Task: estimate the ωB97X-D3(BJ) result for gaseous SiH3(NiPr2) (name: (diisopropylamino)silane (DIPAS)).
Answer: largest H-Si-N angle 115 degrees